{"compound": "MgIrO₄", "space_group": "Pnc2, No. 30", "system": "T/K = 600", "method": "DFT (r2SCAN)", "lattice thermal conductivity within one 100 nm grain (a) [W/(m K)]": 3.7, "lattice thermal conductivity within one 100 nm grain (b) [W/(m K)]": 6.4, "lattice thermal conductivity within one 100 nm grain (c) [W/(m K)]": 9.2}